HSE06 on r²SCAN geometries predicts that a Ga atom (bonded to 4 O; 3.32 Å from the defect) at an O vacancy (charge 0; the missing O was bonded to 1 In, 1 Ga and 2 Zn; nearest metals Zn at 1.5 Å, Ga at 2.0 Å, Zn at 2.3 Å, In at 2.9 Å and Ga at 3.3 Å) in am-InGaZnO₄ (remark: such values missed their lab check; a learned potential made the glass) has a NQCC C_Q for Ga-71 of -25.2 MHz.